Calculated properties

r2SCAN on HSE06 geometries predicts that B on Al's site next to Sc on Al's site in wurtzite AlN [P63mc] (charge +1, spin 1/2, about Cs symmetry, nucleus: Al with 4 N at 1.88 to 1.90 Å, 4.61 Å from the atom with the most spin, mean of 2 alike) has a ²⁷Al nuclear quadrupole coupling constant (NQCC) of -1.57 MHz and a net unpaired spin inside the atomic Voronoi polyhedron of 0.004 electrons.